Calculated properties

formula & symmetry & system & theory & remark & result \\
\hline
copper zinc tin sulphide & Pmn2$_1$, No. 31 & - & hybrid DFT (HSE06) & - & calculated gap between filled and empty levels 1.228 eV \\
Mg$_4$Pt$_2$Ag$_5$Pd & Cm, No. 8 & - & DFT (r2SCAN) & - & volume 16.7 Å³/atom \\
Ru2RhCoAl4 & R-3m & - & DFT-LDA & - & density of states within about 0.4 eV of the Fermi level 0.562 states/eV per atom \\
MgLu$_2$TiO$_6$ & R-3, No. 148 & (11-20) slab, 10.9 Å slab & r2SCAN+rVV10 & - & electron affinity 2.70 eV \\
Zr$_2$VPt & P4/mmm, No. 123 & - & PBEsol+DMFT & - & largest lasting moment of a d shell in the paramagnet 1.058 μB; largest instantaneous moment of a d shell 2.152 μB \\
MgCd3Hg4Te8 & Pm & Zn substituting for Hg (site 1 of 4), 1 in 8 & PET-MAD-S 1.6 (machine-learned potential) & - & substitution energy -0.67 eV \\
Na$_2$Li$_2$NpO$_5$ & Cm, No. 8 & Na-site Pb (site 1 of 2), 1/8 substitution & LDA+U & - & net spin moment of the cell 5 μB; largest spin moment on one atom 1.689 μB \\
Hf$_3$CSb & Cmcm, No. 63 & - & MACE-MPA-0 (machine-learned potential) & without LO-TO splitting & highest zone-center phonon 465 cm-1 \\